With r²SCAN+rVV10, we obtain for an electron trapped by its own lattice distortion in tetragonal Cd2GeSiAs4 (I-4, No. 82) (remark: no self-trapped carrier was found) an E_trap of 0.00 eV.
With r²SCAN, we obtain for a self-localized hole in monoclinic barium orthogermanate (P21/c, No. 14) an E_trap of 0.92 eV, a level position above the VBM of 2.40 eV and a lattice distortion energy of 1.48 eV.
With r²SCAN+rVV10, we obtain for an electron trapped by its own lattice distortion in monoclinic C7H7LiO4 (P21/c, No. 14) (remark: the carrier may be free) an E_trap of 0.39 eV, an Ec − Et of 0.96 eV, a lattice distortion energy of 0.57 eV and an activation energy for hopping of 0.39 eV.
Calculations on a self-trapped hole in C17H10AgF5N4O2 (P-1) with r²SCAN+rVV10 yield an E_trap of 0.45 eV, a level position above the VBM of 0.94 eV, a lattice distortion energy of 0.49 eV and an activation energy for hopping of 0.23 eV.